Calculated properties

PBEsol gives CdLaZnIn2 in I4mm a basal-plane resistivity scaling figure of merit (ρ0λ) of 20.45 10⁻¹⁶ Ω m², a c-axis resistivity–mean free path product of 47.39 10⁻¹⁶ Ω m², a Poisson's ratio (Hill) of 0.269, a longitudinal sound speed in the polycrystalline material of 3.865 km s⁻¹, a polycrystalline shear wave velocity of 2.174 km s⁻¹ and a θD from elastic constants of 251.3 K.
PBEsol predicts that HfAs in P4/nmm has a basal-plane resistivity scaling figure of merit (ρ0λ) of 9.953 10⁻¹⁶ Ω m² and a c-axis resistivity–mean free path product of 24.51 10⁻¹⁶ Ω m².
r2SCAN gives ZrCdCu in P-6m2 a basal-plane resistivity scaling figure of merit (ρ0λ) of 30.19 10⁻¹⁶ Ω m² and a c-axis resistivity–mean free path product of 5.898 10⁻¹⁶ Ω m².
PBEsol predicts that HfZr3P2 in I4mm has a basal-plane resistivity scaling figure of merit (ρ0λ) of 12.03 10⁻¹⁶ Ω m², a c-axis resistivity–mean free path product of 18.82 10⁻¹⁶ Ω m², a Poisson's ratio (Hill) of 0.304, a longitudinal sound speed in the polycrystalline material of 5.451 km s⁻¹, a polycrystalline shear wave velocity of 2.891 km s⁻¹ and a θD from elastic constants of 368.9 K.
PBEsol predicts that BaCaCu2Si2 in P-3m1 has a basal-plane resistivity scaling figure of merit (ρ0λ) of 9.896 10⁻¹⁶ Ω m², a c-axis resistivity–mean free path product of 25.91 10⁻¹⁶ Ω m², a Poisson's ratio (Hill) of 0.301, a longitudinal sound speed in the polycrystalline material of 4.685 km s⁻¹, a polycrystalline shear wave velocity of 2.499 km s⁻¹ and a θD from elastic constants of 297.9 K.
optPBE-vdW predicts that ZrVMo in P3m1 has a basal-plane resistivity scaling figure of merit (ρ0λ) of 9.129 10⁻¹⁶ Ω m² and a c-axis resistivity–mean free path product of 6.320 10⁻¹⁶ Ω m².
PBEsol predicts that Hf2TiC3 in I4/mmm has a basal-plane resistivity scaling figure of merit (ρ0λ) of 30.45 10⁻¹⁶ Ω m², a c-axis resistivity–mean free path product of 28.56 10⁻¹⁶ Ω m², a Poisson's ratio (Hill) of 0.202, a longitudinal sound speed in the polycrystalline material of 6.846 km s⁻¹, a polycrystalline shear wave velocity of 4.182 km s⁻¹ and a θD from elastic constants of 608.8 K.
PBEsol gives TaAu2Cu in P4mm a basal-plane resistivity scaling figure of merit (ρ0λ) of 7.180 10⁻¹⁶ Ω m², a c-axis resistivity–mean free path product of 15.32 10⁻¹⁶ Ω m², a Poisson's ratio (Hill) of 0.383, a longitudinal sound speed in the polycrystalline material of 3.850 km s⁻¹, a polycrystalline shear wave velocity of 1.679 km s⁻¹ and a θD from elastic constants of 225.5 K.
PBEsol gives LaAgCuAl3 in P-6m2 a basal-plane resistivity scaling figure of merit (ρ0λ) of 15.91 10⁻¹⁶ Ω m², a c-axis resistivity–mean free path product of 20.86 10⁻¹⁶ Ω m², a Poisson's ratio (Hill) of 0.256, a longitudinal sound speed in the polycrystalline material of 5.381 km s⁻¹, a polycrystalline shear wave velocity of 3.083 km s⁻¹ and a θD from elastic constants of 386.5 K.
r2SCAN gives Ti3Zr in P-6m2 a basal-plane resistivity scaling figure of merit (ρ0λ) of 13.58 10⁻¹⁶ Ω m² and a c-axis resistivity–mean free path product of 21.95 10⁻¹⁶ Ω m².
r2SCAN gives tantalum metal (Ta) in Im-3m (uniaxial strain ε = +1.2% along [111]) a basal-plane resistivity scaling figure of merit (ρ0λ) of 4.364 10⁻¹⁶ Ω m², a c-axis resistivity–mean free path product of 4.340 10⁻¹⁶ Ω m², an E(ε) − E(0) of 1.277 meV atom⁻¹ and a σ (uniaxial, tension positive) of 2.203 GPa.
r2SCAN gives Mo2PtRh in P4/mmm a basal-plane resistivity scaling figure of merit (ρ0λ) of 6.834 10⁻¹⁶ Ω m² and a c-axis resistivity–mean free path product of 10.81 10⁻¹⁶ Ω m².
r2SCAN predicts that gold (Au) (biaxially strained by +3% in the (111) plane, cell otherwise fixed) has a basal-plane resistivity scaling figure of merit (ρ0λ) of 8.859 10⁻¹⁶ Ω m², a c-axis resistivity–mean free path product of 8.767 10⁻¹⁶ Ω m², an E(ε) − E(0) of 25.88 meV atom⁻¹ and an average of the two in-plane principal stresses (tension taken as positive) of 7.334 GPa.
PBEsol predicts that ZrRhPt in P63/mmc has a basal-plane resistivity scaling figure of merit (ρ0λ) of 18.68 10⁻¹⁶ Ω m², a c-axis resistivity–mean free path product of 10.00 10⁻¹⁶ Ω m², a Poisson's ratio (Hill) of 0.385, a longitudinal sound speed in the polycrystalline material of 4.665 km s⁻¹, a polycrystalline shear wave velocity of 2.020 km s⁻¹ and a θD from elastic constants of 268.5 K.
PBEsol predicts that Mg2Pd in I4/mmm has a basal-plane resistivity scaling figure of merit (ρ0λ) of 9.226 10⁻¹⁶ Ω m² and a c-axis resistivity–mean free path product of 11.30 10⁻¹⁶ Ω m².
PBEsol predicts that LaIr2Al2 in I4/mmm has a basal-plane resistivity scaling figure of merit (ρ0λ) of 21.86 10⁻¹⁶ Ω m², a c-axis resistivity–mean free path product of 8.338 10⁻¹⁶ Ω m², a Poisson's ratio (Hill) of 0.308, a longitudinal sound speed in the polycrystalline material of 4.406 km s⁻¹, a polycrystalline shear wave velocity of 2.322 km s⁻¹ and a θD from elastic constants of 291.7 K.
PBEsol predicts that PdRh3 in P4/mmm has a basal-plane resistivity scaling figure of merit (ρ0λ) of 4.043 10⁻¹⁶ Ω m² and a c-axis resistivity–mean free path product of 5.525 10⁻¹⁶ Ω m².
r2SCAN gives Ta2AuMg in P4/mmm a basal-plane resistivity scaling figure of merit (ρ0λ) of 7.451 10⁻¹⁶ Ω m² and a c-axis resistivity–mean free path product of 19.07 10⁻¹⁶ Ω m².
r2SCAN gives LaRhNiZn in R3m a basal-plane resistivity scaling figure of merit (ρ0λ) of 10.32 10⁻¹⁶ Ω m² and a c-axis resistivity–mean free path product of 21.78 10⁻¹⁶ Ω m².
PBEsol predicts that V2Ir3Si in P4/mmm has a basal-plane resistivity scaling figure of merit (ρ0λ) of 7.944 10⁻¹⁶ Ω m², a c-axis resistivity–mean free path product of 14.91 10⁻¹⁶ Ω m², a Poisson's ratio (Hill) of 0.279, a longitudinal sound speed in the polycrystalline material of 5.799 km s⁻¹, a polycrystalline shear wave velocity of 3.209 km s⁻¹ and a θD from elastic constants of 449.7 K.
r2SCAN predicts that MoCu2 in R-3m has a basal-plane resistivity scaling figure of merit (ρ0λ) of 6.083 10⁻¹⁶ Ω m² and a c-axis resistivity–mean free path product of 7.904 10⁻¹⁶ Ω m².
PBEsol gives Ru3Zn in I4/mmm a basal-plane resistivity scaling figure of merit (ρ0λ) of 4.954 10⁻¹⁶ Ω m², a c-axis resistivity–mean free path product of 15.91 10⁻¹⁶ Ω m², a Poisson's ratio (Hill) of 0.328, a longitudinal sound speed in the polycrystalline material of 6.004 km s⁻¹, a polycrystalline shear wave velocity of 3.041 km s⁻¹ and a θD from elastic constants of 428.1 K.
PBEsol gives Hf2CuH2 in I4/mmm a basal-plane resistivity scaling figure of merit (ρ0λ) of 8.991 10⁻¹⁶ Ω m², a c-axis resistivity–mean free path product of 12.36 10⁻¹⁶ Ω m², a Poisson's ratio (Hill) of 0.351, a longitudinal sound speed in the polycrystalline material of 4.218 km s⁻¹, a polycrystalline shear wave velocity of 2.021 km s⁻¹ and a θD from elastic constants of 297.9 K.
r2SCAN predicts that Hf2MoSb in P4/mmm has a basal-plane resistivity scaling figure of merit (ρ0λ) of 14.54 10⁻¹⁶ Ω m² and a c-axis resistivity–mean free path product of 9.161 10⁻¹⁶ Ω m².
PBEsol predicts that LaYCu2 in P4/mmm has a basal-plane resistivity scaling figure of merit (ρ0λ) of 9.459 10⁻¹⁶ Ω m², a c-axis resistivity–mean free path product of 14.90 10⁻¹⁶ Ω m², a Poisson's ratio (Hill) of 0.339, a longitudinal sound speed in the polycrystalline material of 3.844 km s⁻¹, a polycrystalline shear wave velocity of 1.895 km s⁻¹ and a θD from elastic constants of 227.8 K.
PBEsol gives ZrVW2 in P4/mmm (in the NbVW2 lattice) a basal-plane resistivity scaling figure of merit (ρ0λ) of 4.949 10⁻¹⁶ Ω m² and a c-axis resistivity–mean free path product of 5.361 10⁻¹⁶ Ω m².
PBEsol gives Hf2WAl3 in R-3m a basal-plane resistivity scaling figure of merit (ρ0λ) of 18.54 10⁻¹⁶ Ω m², a c-axis resistivity–mean free path product of 9.860 10⁻¹⁶ Ω m², a Poisson's ratio (Hill) of 0.233, a longitudinal sound speed in the polycrystalline material of 5.312 km s⁻¹, a polycrystalline shear wave velocity of 3.135 km s⁻¹ and a θD from elastic constants of 400.6 K.
r2SCAN predicts that Ba2NiCu in R3m has a basal-plane resistivity scaling figure of merit (ρ0λ) of 16.35 10⁻¹⁶ Ω m² and a c-axis resistivity–mean free path product of 18.44 10⁻¹⁶ Ω m².
r2SCAN predicts that BaGaGe in P-6m2 (on the lattice of BaAuGe) has a basal-plane resistivity scaling figure of merit (ρ0λ) of 14.76 10⁻¹⁶ Ω m² and a c-axis resistivity–mean free path product of 44.26 10⁻¹⁶ Ω m².
PBEsol predicts that Ti3CuAl2 in P3m1 has a basal-plane resistivity scaling figure of merit (ρ0λ) of 8.275 10⁻¹⁶ Ω m², a c-axis resistivity–mean free path product of 41.59 10⁻¹⁶ Ω m² and a Poisson's ratio (Hill) of 0.394.
PBEsol predicts that PtZn2In in I-4m2 (in the PtAu2In lattice) has a basal-plane resistivity scaling figure of merit (ρ0λ) of 12.81 10⁻¹⁶ Ω m² and a c-axis resistivity–mean free path product of 21.24 10⁻¹⁶ Ω m².
PBEsol gives Lu2WMo in P4mm (in the Sc2WMo lattice) a basal-plane resistivity scaling figure of merit (ρ0λ) of 10.63 10⁻¹⁶ Ω m² and a c-axis resistivity–mean free path product of 15.23 10⁻¹⁶ Ω m².